Simulation summary

LDA predicts that CsCdI2Br (Pmmm) (remark: without LO-TO splitting) has a highest-frequency Γ mode without LO–TO splitting of 170 cm-1.